Simulation summary

| Compound | Space group | System | Functional | Result |
|---|---|---|---|---|
| CrO | P42/mmc | - | r2SCAN+U | max. atomic moment 2.87 μ_B; volume magnetization μ0M 0.00 T; energetic preference for ferromagnetism over the lowest-lying alternative ordering -275 meV per magnetic atom |
| SiP2ON4 | P21 | no spin | r2SCAN+rVV10 | calculated band gap Eg 2.93 eV |